Computed values

compound; space group; method; volume [Å³ per atom]
monoclinic RbAlS₂; C2/c; r²SCAN-L; 27.8